Computed values

a C dangling bond (backed by three Si) near the interface of nitrided SiO2 on 4H-SiC(11-20) (0.8 Å into the 4H-SiC from interface 1) was studied in DFT-r2SCAN (remark: one site in one model; shallow levels aren't counted), where its stable charge with the Fermi level at the VBM of 4H-SiC equals 0.00 e and its stable charge with the Fermi level at the CBM of 4H-SiC equals -1 e.